DFT results

r²SCAN gives a neutral missing Rh atom (VRh) (site 3 of 3) in W3Rh5 (space group Amm2, No. 38) (32 atoms per supercell) a mean outward relaxation of the nearest neighbours around the defect of -0.030 Å and a maximum host-atom displacement of 0.086 Å.

HSE06 predicts that a nanosheet of W2Mo3S9Se (remark: doubtful) has an ionization potential (IP) of 6.1 eV.

PBEsol predicts that the (11-20) face of scandium(III) telluride (Sc2Te3) (space group R-3, No. 148) (3.5 Å slab) has an E_vac − E_CBM of 4.2 eV.

PBEsol gives a neutral missing In atom (VIn) (site 5 of 5) in In12SnBi3 (space group P4/mmm, No. 123) (32 atoms per supercell) a mean outward relaxation of the nearest neighbours around the defect of -0.072 Å and a maximum host-atom displacement of 0.430 Å.

r2SCAN+rVV10 predicts that a neutral missing Sn atom (VSn) in PtCuZn3Sn2 (space group P63/mmc, No. 194) (vs. pure elements, 42 atoms/cell) has a defect formation energy of 1.2 eV.

PBEsol gives substitutional Sc on the In site (ScIn) in orthorhombic indium monosulfide (space group Pnnm, No. 58) (1 in every 16 substituted) a lattice constant a of 4.019 Å, a lattice constant b of 11.13 Å, a lattice parameter c of 3.954 Å, a doped-site bond distance d_avg, averaged over the 4 nearest neighbours of 2.562 Å and a ΔV/V (per-atom volumes) of -4.075 %.

r²SCAN gives the (001) face of Au5Sn4 (space group I4/m, No. 87) (8.1 Å slab) a work function φ of 4.5 eV.

TASK predicts that a nanosheet of USb2O6 (space group C2/m, No. 12) (2-layer slab) has an ionization potential (IP) of 6.2 eV.

AM05 gives Ba2YNbO6 (space group Fm-3m) (remark: doubtful: it includes the strain energy of another functional's geometry) an enthalpy of formation of -3.2 eV atom⁻¹.

r²SCAN predicts that SnGe2SiS8 (space group P2, No. 3) has a bulk modulus of 23 GPa.

vdW-DF-cx predicts that a (010) film of LaCo2Zn5 (about 7 Å thick (on the ordered crystal's own axes)) has a work function φ of 4.2 eV.

LDA gives Co3Si3Ge (space group Cm, No. 8) (remark: doubtful: it includes the strain energy of another functional's geometry) an enthalpy of formation of -0.3 eV atom⁻¹.

LDA+U predicts that substitutional Cu on the Ni site (CuNi) in Li2NiO3 (space group C2/m, No. 12) (1 in every 8 substituted) has a total spin moment ms of the cell of 0.999 Bohr magnetons and a maximum atom-resolved spin moment of 0.400 Bohr magnetons.

HISS gives a (100) thin film of palladium tetrafluoride (PdF4) (ca. 12 Å thick, outermost fluorine exchanged for chlorine) (remark: doubtful: this k-mesh is coarse for a metal) an E_vac − E_CBM of 8.1 eV.

PET-MAD-S 1.6 (machine-learned potential) gives ScAgCuIn (space group F-43m) an enthalpy of formation of -0.3 eV atom⁻¹.

HSE06 predicts that a neutral Cs vacancy in CsPb2Cl5 (space group Immm) (32-atom cell, from the pure elements) (remark: doubtful: it includes the strain energy of another functional's geometry) has a defect formation energy of 5.4 eV.